DFT results

Pt3Zn2Al [Cmmm, orthorhombic] by HSE -> calculated band gap 0.00 eV
PdNi2InSb [P3m1, trigonal] by HSE12 -> calculated band gap 0.00 eV
Ag2InBS4 [I-4, tetragonal], biaxial ε∥ = +2%, (001) plane by QSGW -> calculated band gap 2.71 eV
AlCo2Ni [P4/mmm] by DFT-LDA -> calculated band gap 0.00 eV
Mg2IrAl3 [R-3m, rhombohedral] by M06-SX -> calculated band gap 0.00 eV
MnNi [P4/mmm, tetragonal], in the MnCu lattice by HSE -> calculated band gap 0.00 eV; vs experiment: unstrained MnNi (L1_0, P4/mmm): band gap = 0 eV (a metal, no gap)
MgAl3 [Fmmm, orthorhombic] by HSE -> calculated band gap 0.00 eV
Zn2SeTe [Pmn21, orthorhombic] by GGA-PBEsol -> calculated band gap 0.91 eV; vs experiment: ZnSe0.5Te0.5 (alloy, F-43m): band gap = 2.12 eV
V2Fe [Cmcm, orthorhombic], in the Ti2Fe lattice by OFR2 (remark: doubtful) -> calculated band gap 0.00 eV
V2AlC MAX phase [P63/mmc, hexagonal], -1.5% biaxial strain parallel to (10-10), zero out-of-plane strain by GGA-PBEsol -> calculated band gap 0.00 eV; vs experiment: unstrained V2AlC (MAX phase, P63/mmc): band gap = 0 eV (a metal, no gap)
Rh2O3(II)-type In2O3, under uniaxial strain of -0.75% in the [010] direction by evGW0@PBEsol -> calculated band gap 1.93 eV; vs experiment: unstrained In2O3 (bixbyite): optical gap = 3.7 eV (onset of strong direct absorption, not the fundamental gap, optical absorption)
MgYCuP2 [P3m1, trigonal] by GGA-PBEsol (remark: doubtful: the gap is so narrow that the bands may be crossed or inverted) -> calculated band gap 0.14 eV
PS2 [C2/m, monoclinic] by HSEsol -> calculated band gap 1.34 eV
MgTlO6I [P312, trigonal], 12 GPa by HLE17 -> calculated band gap 1.35 eV
LiTiPtTl [F-43m] by r²SCAN -> calculated band gap 0.98 eV
SrCaLa2Cu [P4/mmm] by HSE -> calculated band gap 0.00 eV
Ga4GeAs2Se [I-42m, tetragonal] by HSE -> calculated band gap 1.20 eV
Li2SrGeSe2S2 [Fmm2, orthorhombic] by GW (G0W0@PBEsol) -> calculated band gap 3.12 eV
MgCdS2 [R3m], -1.5% biaxial strain in the (0001) plane by DFT-LDA -> calculated band gap 1.81 eV
Cu2CrS4 [P-42m, tetragonal], +2% biaxial strain parallel to (001), zero out-of-plane strain by HSE -> calculated band gap 1.13 eV
NaLiZrSe3 [C2/m, monoclinic] by DD-r2SCANH -> calculated band gap 2.23 eV
VCu [Pmma, orthorhombic] by MS-B86bl -> calculated band gap 0.00 eV
Ag2CuAsTe4 [I-4, tetragonal], +2% biaxial strain parallel to (110), zero out-of-plane strain by DFT-LDA -> calculated band gap 0.00 eV
HfSnO4 [C2/c, monoclinic] by B3PW91 -> calculated band gap 5.17 eV